Simulation summary

| formula | system | theory | remark | stable charge with the Fermi level at the VBM of GaN [e] | stable charge with the Fermi level at the CBM of GaN [e] |
|---|---|---|---|---|---|
| N vacancy with added F near the interface of Al2O3 on GaN(0001) | 1.5 Å from the Al2O3/Ga-face GaN(0001) interface (interface 1), on the GaN side | r²SCAN | one site in one model; shallow levels aren't counted | 2 | 0.00 |